Computed values

1. 3C-carborundum [No. 216], interstitial F (Fᵢ): r2SCAN distance from the F atom to its nearest neighbour, C (charge +1) 1.51 Å